At the HSE06 level, a C_i-H_i pair in c-silicon (charge 0, spin 1/2, about C1 symmetry, nucleus: Si with 4 Si at 2.33 to 2.36 Å, 3.69 Å from the atom with the most spin) (remark: the isotropic part lacks core polarization) shows a ²⁹Si principal hyperfine coupling constant (smallest in magnitude) of -23.2 MHz, an intermediate-magnitude principal value of the ²⁹Si hyperfine tensor of -24.1 MHz and a largest-magnitude principal component of A(²⁹Si) of -33.0 MHz.
At the HSE06 level, an O_C-O_C pair in 4H-silicon carbide (4H polytype, charge +1, spin 1/2, on the hexagonal site of C and the hexagonal site of C, about C1 symmetry, nucleus: Si with 4 C at 1.87 to 1.88 Å, 3.01 Å from the atom with the most spin) (remark: this charge is never the stable one; the isotropic part lacks core polarization) shows a ²⁹Si principal hyperfine coupling constant (smallest in magnitude) of -33.2 MHz, an intermediate-magnitude principal value of the ²⁹Si hyperfine tensor of -34.4 MHz and a largest-magnitude principal component of A(²⁹Si) of -44.7 MHz.
According to HSE06, a B_Si-C_N pair in beta-silicon nitride (P63/m, no. 176) (charge +1, spin 1/2, on the N site with 3 Si at a mean 1.73 Å, about C1 symmetry, nucleus: Si with 3 N at 1.72 to 1.73 Å and 1 C at 1.88 Å, 1.88 Å from the atom with the most spin) (remark: the isotropic part lacks core polarization) has a ²⁹Si principal hyperfine coupling constant (smallest in magnitude) of 31.6 MHz, an intermediate-magnitude principal value of the ²⁹Si hyperfine tensor of 36.6 MHz and a largest-magnitude principal component of A(²⁹Si) of 40.6 MHz.